First-principles data

SrIr₂O₆ [#162] ([11-20]–[1-100] shear strain: +1.8%) was studied in r²SCAN (remark: doubtful; without LO-TO splitting), where its highest zone-center phonon frequency equals 676 cm-1.
Within PBEsol, Cd2SeTe [R3m] is found to have a volume of 31 Å³/atom.